Simulation summary

Calculations on an In atom (bonded to 6 O; to 5 O without the defect; 2.81 Å from the defect) at interstitial H (charge -1; as a hydroxyl; nearest metals In at 2.5 Å, In at 2.5 Å, In at 2.8 Å, Zn at 2.8 Å and In at 3.0 Å) in a-InGaZnO4 obtained at a quenching rate of 270 K ps⁻¹ with r2SCAN (remark: such values missed their lab check, which had only other elements; a learned potential made the glass; metals trap two of the electrons, and in HSE06 such forms are almost never as stable as charge +1) yield a ¹¹⁵In C_Q of 205 MHz and a η (EFG) of 0.40. With HSE06 on r2SCAN geometries, we obtain for an In atom (bonded to 6 O; to 5 O without the defect; 3.32 Å from the defect) at interstitial H (charge -1; as a hydroxyl; nearest metals In at 2.6 Å, In at 2.7 Å, In at 2.8 Å, In at 2.8 Å and In at 3.1 Å) in a-In2O3 (remark: such values missed their lab check, which had only other elements; a learned potential made the glass; it may ionize in a larger cell; metals trap two of the electrons, and in HSE06 such forms are almost never as stable as charge +1; includes a lasting rearrangement of the glass) a ¹¹⁵In C_Q of -199 MHz. With HSE06 on r2SCAN geometries, we obtain for an In atom (bonded to 5 O and 1 H; to 5 O without the defect; 2.26 Å from the defect) at an O vacancy holding two H (charge 0; as two H on metals; the missing O was bonded to 4 In; nearest metals In at 2.1 Å, In at 2.2 Å, In at 2.6 Å, In at 2.6 Å and In at 3.3 Å) in non-crystalline In–Ga–Zn oxide with [In]:[Ga]:[Zn] = 4:2:3 (remark: such values missed their lab check, which had only other elements; a learned potential made the glass) a ¹¹⁵In C_Q of -385 MHz. With HSE06 on r2SCAN geometries, we obtain for an In atom (bonded to 5 O; to 6 O without the defect; 2.52 Å from the defect) at an O vacancy (charge 0; the missing O was bonded to 1 In, 1 Ga and 2 Zn; nearest metals Ga at 1.8 Å, Zn at 1.9 Å, Zn at 2.4 Å, In at 2.5 Å and In at 3.4 Å) in non-crystalline In–Ga–Zn oxide with [In]:[Ga]:[Zn] = 3:1:2 (remark: such values missed their lab check, which had only other elements; a learned potential made the glass) a ¹¹⁵In C_Q of 354 MHz. With LAK on r2SCAN geometries, we obtain for an In atom (bonded to 6 O at 2.05 to 2.35 Å) in amorphous In-Ga-Zn oxide (In:Ga:Zn = 4:1:1) (defect-free, quenched sample 2) (remark: such values missed their lab check, which had only other elements; a learned potential made the glass; the sign means little, as η is near 1) a ¹¹⁵In C_Q of -222 MHz. With r2SCAN with semicore states, we obtain for an In atom (bonded to 5 O at 2.05 to 2.47 Å) in non-crystalline In–Ga–Zn oxide with [In]:[Ga]:[Zn] = 3:1:1 (no defects, quench #1) (remark: such values missed their lab check, which had only other elements; a learned potential made the glass; the sign means little, as η is near 1) a ¹¹⁵In C_Q of 219 MHz. Calculations on an In atom (bonded to 6 O; to 5 O without the defect; 2.76 Å from the defect) at interstitial H (charge +1; as a hydroxyl; nearest metals In at 2.7 Å, In at 2.8 Å, In at 2.8 Å, In at 3.0 Å and In at 3.0 Å) in amorphous In-Ga oxide (In:Ga = 3:1) with r2SCAN (remark: such values missed their lab check, which had only other elements; a learned potential made the glass; includes a lasting rearrangement of the glass) yield a ¹¹⁵In C_Q of -390 MHz and a η (EFG) of 0.49. Calculations on an In atom (bonded to 5 O; 3.52 Å from the defect) (the lower in coupling of 2 such) at an O vacancy holding two H (charge 0; as two H on metals; the missing O was bonded to 2 In, 1 Ga and 1 Zn; nearest metals Ga at 2.2 Å, Zn at 2.2 Å, In at 2.2 Å, In at 2.3 Å and In at 3.6 Å) in non-crystalline In–Ga–Zn oxide with [In]:[Ga]:[Zn] = 10:1:1 with r2SCAN (remark: such values missed their lab check, which had only other elements; a learned potential made the glass) yield a ¹¹⁵In C_Q of 90 MHz and a η (EFG) of 0.45. With HSE06 on r2SCAN geometries, we obtain for an In atom (bonded to 6 O at 2.14 to 2.36 Å) in amorphous In-Ga-Zn oxide (In:Ga:Zn = 1:1:2) (defect-free, quenched sample 3) (remark: such values missed their lab check, which had only other elements; a learned potential made the glass) a ¹¹⁵In C_Q of -199 MHz. Calculations on an In atom (bonded to 6 O; 2.69 Å from the defect) (the higher in coupling of 2 such) at interstitial H (charge +1; as a hydroxyl; nearest metals Zn at 2.2 Å, Ga at 2.5 Å, In at 2.7 Å, In at 2.7 Å and In at 2.7 Å) in non-crystalline In–Ga–Zn oxide with [In]:[Ga]:[Zn] = 5:1:3 with HSE06 on r2SCAN geometries (remark: such values missed their lab check, which had only other elements; a learned potential made the glass; the structure isn't a minimum in HSE06) yield a ¹¹⁵In C_Q of 237 MHz.